Within DFT (PBEsol), Rb2AgNbO4 (space group I-42m) is found to have a hole mass (harmonic mean over directions) of 1.929 m_e.